According to PBE, a V_Al[0] center (site 1 of 3) in Al8BaSr (C2/m, No. 12) (30-atom cell, from the pure elements) has an energy of formation of 1.30 eV.

According to PET-OMAD-S (machine-learned potential), an AsGa2InP2(010) slab (Imm2, No. 44) (12.0 Å film) has a specific surface energy of 0.82 J/m2.

According to LDA, Ag4Al3GaSe4Te4 (C2) (remark: doubtful: it includes the strain energy of another functional's geometry) has an enthalpy of mixing ΔH_mix from the I212121 end members AgAlSeTe and AgGaSeTe of 0.466 meV/atom.

According to PBE, a V_F[0] center (site 1 of 2) in F6Li2Ti (P42/mnm, No. 136) (36-atom cell) has a total spin magnetic moment of the cell of 1 Bohr magnetons and a largest local magnetic moment (spin contribution) of 0.378 Bohr magnetons.

At the PBE level, a neutral Si-on-Ni antisite in CoNiSi4 (R-3m) (24-atom cell) shows an avg. 1NN radial relaxation around the defect (+ outward, − inward) of 0.093 Å and a maximum host-atom displacement of 0.096 Å.

According to PBEsol, a (111) slab of CoSi2 (about 9 Å thick, with V for the outermost Si) has an avg. NN distance rNN of 2.296 Å, a height difference Δz between the highest and lowest atoms of 7.624 Å and a nearest-neighbour separation between a substitutional atom and the host film of 2.304 Å.

According to PBE, a Ca_Sc center in Cu4ScY3 (Im-3m, No. 229) (1 in 4) has a mean density of states in a window of roughly ±0.4 eV centred on EF of 0.748 states/eV per atom.

According to vdW-DF-C09, the (001) surface of FeB-type MnB (Pnma) (6.1 Å film) (remark: doubtful: it includes the strain energy of another functional's geometry) has a specific surface energy of 4.09 J/m2.